| compound | symmetry | case | method | remark | EA [eV] |
|---|---|---|---|---|---|
| monoclinic AlB<sub>5</sub>N<sub>6</sub>(100) surface | C2, No. 5 | 11.9 Å thick layer | r2SCAN | doubtful: the cell isn't fully relaxed | 4.4 |